Task: estimate the dielectric-dependent PBE0 result for amorphous La0.9Ca0.1O1.24N0.14 on GaN (remark: a learned potential made the glass).
Answer: computed insulator band gap 3.589 eV

Task: estimate the dielectric-dependent PBE0 result for amorphous Si0.7Al0.3O1.85 on GaAs (remark: a learned potential made the glass; this method failed its lab check).
Answer: computed insulator band gap 8.938 eV

Task: estimate the dielectric-dependent PBE0 result for the Ta₀.₆Si₀.₄O₂.₃/In₂AsP interface (remark: a learned potential made the glass; this method failed its lab check).
Answer: computed insulator band gap 6.378 eV

Q: What does dielectric-dependent PBE0 give for amorphous Ba0.7Ta0.3O1.45 on 4H-SiC (remark: a learned potential made the glass)?
A: The computed insulator band gap is 5.111 eV.

Q: What does dielectric-dependent PBE0 give for the Al₀.₈Ta₀.₂O₁.₀₃N₀.₄₄/4H-SiC interface (remark: a learned potential made the glass)?
A: The computed insulator band gap is 5.107 eV.

Q: What does dielectric-dependent PBE0 give for the SiTiO₄/4H-SiC interface (remark: a learned potential made the glass)?
A: The computed insulator band gap is 6.579 eV.

Q: What does dielectric-dependent PBE0 give for amorphous TiO2 on Si3Ge (remark: a learned potential made the glass; this method failed its lab check)?
A: The computed insulator band gap is 4.660 eV.

Q: What does dielectric-dependent PBE0 give for amorphous Al0.6Si0.4O1.7 on InAs (remark: a learned potential made the glass; this method failed its lab check)?
A: The computed insulator band gap is 8.140 eV.

Q: What does dielectric-dependent PBE0 give for the Ga₀.₉Y₀.₁O₁.₂₉N₀.₁₄/GaN interface (remark: a learned potential made the glass)?
A: The computed insulator band gap is 4.450 eV.

Q: What does dielectric-dependent PBE0 give for the Al₀.₇Ga₀.₃O₁.₅/Ge interface (remark: a learned potential made the glass; this method failed its lab check)?
A: The computed insulator band gap is 6.209 eV.

Q: What does dielectric-dependent PBE0 give for amorphous Ba0.6Sc0.4O1.2 on GaN (remark: a learned potential made the glass)?
A: The computed insulator band gap is 4.775 eV.

Q: What does dielectric-dependent PBE0 give for amorphous Al0.7Si0.3O1.65 on InP (remark: a learned potential made the glass; this method failed its lab check)?
A: The computed insulator band gap is 7.867 eV.

Q: What does dielectric-dependent PBE0 give for the Zr₀.₇La₀.₃O₁.₅₉N₀.₁₈/4H-SiC interface (remark: a learned potential made the glass)?
A: The computed insulator band gap is 4.712 eV.

Task: estimate the dielectric-dependent PBE0 result for the Hf₀.₉Si₀.₁O₂/Ge₇Sn interface (remark: a learned potential made the glass; this method failed its lab check).
Answer: computed insulator band gap 6.480 eV

Task: estimate the dielectric-dependent PBE0 result for the Tm₂O₃/Si interface (remark: a learned potential made the glass; this method failed its lab check; 4f levels left out).
Answer: computed insulator band gap 5.656 eV

Q: What does dielectric-dependent PBE0 give for the Sc₂Ti₂O₇/AlGaAs₂ interface (remark: a learned potential made the glass; this method failed its lab check)?
A: The computed insulator band gap is 5.088 eV.